First-principles data

At the HSE06+D3 level, Al4S4IClBr2 (P1) shows a calculated band gap Eg of 3.96 eV.
According to PBEsol, In₅GaP₆ (P31m) (remark: doubtful) has a low-frequency dielectric constant of 13.5.
According to PBEsol, Cs₂MgPbSeS₃ (Cm) (remark: doubtful) has a low-frequency dielectric constant of 8.9.
According to HSE06, CrB-type ScSi has a calculated band gap Eg of 0.00 eV. As measured, it has a band gap of 0 eV (metallic, no gap).